Computed values

| crystal | system | method | remark | average Ba bond length [angstrom] | shortest nearest-neighbour bond length at Ba sites [angstrom] | effective coordination number (ECoN) of Ba | maximum deviation of barium from its ideal crystallographic position [angstrom] | average Ti bond length [angstrom] | shortest nearest-neighbour bond length at Ti sites [angstrom] |
|---|---|---|---|---|---|---|---|---|---|
| perovskite BaTiO3 with 1 Al for Ti and 1 Nb for Ti in 8 formula units | lowest arrangement found, stress-free, space group Cm | r²SCAN+rVV10 | not checked against measurements | 2.824 | 2.750 | 11.9 | 0.10 | 1.963 | 1.857 |